formula; system; functional; remark; ground-state q_Bader(Ru) [e]; Q_Bader of Ru (final state, incl. core-hole charge) [e]; full span of initial-state Ru 3d5/2 XPS shifts within the set of like atoms (highest − lowest) [eV]
Ru(0001), with a full layer of H in fcc hollows; "surface Ru atom (bonded to 2 H and 9 Ru; level with the adsorbate-free surface's top heavy atom; one of 3 alike) beside reacted SiMe3(NEt2) (turned into C7H20NSi (with H from the slab, with no bond to the surface)), coverage 0.99 per nm²"; r²SCAN on r²SCAN+rVV10 geometries; other products may be lower; 0.09; -0.21; 0.06